| compound | case | functional | remark | result |
|---|---|---|---|---|
| isolated slab with 6 metal-atom layers built from bulk ferroelectric Pca21 Hf0.5Zr0.5O2 in the (010) orientation | both faces modified, each with 1 × (2 F replacing one O) per 27 Å² cell, Hf and Zr occupying alternate planes, polar along c | PBEsol on r2SCAN+rVV10 geometries | not checked against measurements | E_surf (mean of both faces, relative to the crystal and free HF and H2O at 0 K) 0.37 J/m^2; energy with respect to the bulk monoclinic (P21/c) phase and isolated HF and H2O molecules at 0 K 157.5 meV per cation; E_rel of the parent crystal (reference: bulk monoclinic P21/c) 55.2 meV per cation; E_sub per substitution of 2 F for one O on the pristine slab, using HF and producing H2O (negative when energetically favoured) -2.379 eV; absolute vacuum-level difference between the two surfaces 0.01 eV |
| amorphous In-Ga-Zn-O (In:Ga:Zn = 4:1:1) | In atom (bonded to 6 O; 3.20 Å from the defect) at interstitial H (charge -1; as a hydroxyl; nearest metals In at 2.5 Å, Zn at 2.6 Å, In at 2.7 Å, In at 2.7 Å and In at 3.0 Å) | HSE06 on r2SCAN geometries | such values missed their lab check, which had only other elements; a learned potential made the glass; it may ionize in a larger cell; metals trap two of the electrons, and in HSE06 such forms are almost never as stable as charge +1 | C_Q (e²qQ/h) of ¹¹⁵In 202 MHz |
| a free-standing (101) film of 4 cation layers cut from anatase (I41/amd) TiO2 | 2×1 cell, with 2 × (O replaced by NH) on each face per 39 Å² cell | r2SCAN+rVV10 | not checked against measurements; sensitive to the arrangement of H; the k-mesh can miss a band edge | average ionization potential of the two surfaces 6.23 eV; depth of the conduction band minimum below the vacuum level, averaged over both faces 3.79 eV; calculated VBM–CBM gap (counting any surface states) 2.44 eV |
| gas-phase reaction [Ti(NH2)4]2 → 2 Ti(NH2)4 | - | a collision-limit estimate on r2SCAN-D4//PBE0-D3(BJ) | not checked against measurements; at the collision or kT/h limit | log10 of the upper-bound first-order rate constant (s⁻¹) in the high-pressure limit at 400 °C 13.1 |
| CN adsorbate layer on the mixed Ni–Si termination of NiSi(010) (axis convention b < a < c) | cell cross-section 1.16 nm^2 | RPBE//rev-vdW-DF2 | not checked against measurements; lies above a mixture of thinner and denser layers in rev-vdW-DF2 | coverage-dependent average formation energy per adsorbate, θ = 8.7 nm⁻², relative to CH4, NH3 and H2 in the gas phase 3.20 eV; coverage-dependent average formation energy per adsorbate, θ = 10.4 nm⁻², relative to CH4, NH3 and H2 in the gas phase 3.51 eV |
| isolated slab with 6 metal-atom layers built from bulk ferroelectric Pca21 HfO2 in the (001) orientation | polar c axis, 1×2 supercell, 3 OH⁻ adsorbed on the positive surface and as many H⁺ on the negative surface per 52 Å² cell | HSE06 on r2SCAN+rVV10 geometries | not checked against measurements | E_rel of the parent crystal (reference: bulk monoclinic P21/c) 72.4 meV per cation |
| the gas-phase reaction Mo(Me-amd)3 + NH3 → Mo(NH2)(Me-amd)2 + HMe-amd | Me-amd: N,N'-dimethylacetamidinato | PBE0-D3(BJ) | - | absolute value of the TS imaginary frequency 917 1/cm; N-H distance of the breaking bond at the TS 1.321 angstrom; Mo-N distance of the breaking bond at the TS 3.262 angstrom; interatomic distance between nitrogen and hydrogen in the transition state, for the bond that forms 1.239 angstrom; interatomic distance between molybdenum and nitrogen in the transition state, for the bond that forms 2.160 angstrom |
| AlN (wurtzite), Zr content 6.25% of cation sites, compensating cation vacancies 2.08% of cation sites | (0001) film, biaxial strain ε = -1%, one quasi-random cation arrangement in an Al44Zr3N48 cell | r2SCAN+rVV10 | - | effective coordination number of aluminum 4.0; d_mean(Al), bond length 1.883 angstrom; effective coordination number of zirconium 3.9; d_mean(Zr), bond length 2.044 angstrom; effective coordination number of nitrogen 3.9; d_mean(N), bond length 1.889 angstrom |